Simulation summary

Crystal  Space group  Case  Method  Result
cubic Ag1 Ba2 Sb1  Fm-3m  biaxially strained by -0.5% in the (110) plane  MACE-MPA-0 (machine-learned potential)  E_strained − E_unstrained 0.302 meV atom⁻¹; average in-plane stress (tensile positive) -0.259 GPa
cubic TiS2  Fd-3m  +1.5% biaxial strain in the (001) plane  PET-OMAD-S+D3(BJ) (machine-learned potential)  E_strained − E_unstrained 1.933 meV atom⁻¹; average in-plane stress (tensile positive) 1.111 GPa
rhombohedral perovskite LaAlO3  -  +3% [0001] uniaxial strain, lateral dimensions fixed  SevenNet-l3i5+D3(BJ) (machine-learned potential)  E_strained − E_unstrained 11.11 meV atom⁻¹; σ (uniaxial, tension positive) 10.59 GPa
Mo1 Te2  -  free-standing 2D crystal, +1.6% in-plane uniaxial strain perpendicular to the shortest lattice vector, other dimensions fixed  CHGNet 0.3.0+D3(BJ) (machine-learned potential)  E_strained − E_unstrained 1.915 meV atom⁻¹; uniaxial stress as force per unit width (positive for tension) 1.063 N/m
Si2N2O  Cmc21  -2% biaxial strain in the (010) plane  PET-OMat-S (machine-learned potential)  E_strained − E_unstrained 10.19 meV atom⁻¹; average in-plane stress (tensile positive) -6.585 GPa
calcite-type NaNO3  -  biaxially strained by -3% in the (0001) plane  DFT-PBE  E_strained − E_unstrained 5.398 meV atom⁻¹; average in-plane stress (tensile positive) -1.952 GPa
monoclinic ordered Si0.5Ge0.375Sn0.125  Pm  biaxially strained by -2% in the (001) plane  PET-OMat-S (machine-learned potential)  E_strained − E_unstrained 9.016 meV atom⁻¹; average in-plane stress (tensile positive) -3.159 GPa
Cd3HgTe4  Cm  -1% biaxial strain in the (010) plane  DFT-PBEsol  E_strained − E_unstrained 1.438 meV atom⁻¹; average in-plane stress (tensile positive) -0.599 GPa